## Sc6Se3Te2S4, two-dimensional (2D) nanosheet
PBEsol results
remark: doubtful: the cell and its end members may not have kept one structure
mixing enthalpy ΔH_mix with respect to Sc2SeTe2 and Sc2SeS2 in the same 2D structure: 30.93 meV/atom